Calculated properties

Crystal; System; Functional; Remark; Nuclear quadrupole coupling constant CQ of ⁴⁷Ti [MHz]
rutile (titania); Rh_Ti, charge +1, spin 1, about Cs symmetry, nucleus: Ti with 6 O at 1.82 to 2.16 Å, 3.66 Å from the atom with the most spin, mean of 2 alike; PBEsol on HSE06 geometries; not checked against measurements; -23.9